Simulation summary

Calculations on an interstitial S atom in C₃O₂Zr₆ (space group C2/m) with r²SCAN yield a volume that one added S atom takes up of 13.9 Å³ and a change of the cell's net moment with one S atom added of 0.00 μB.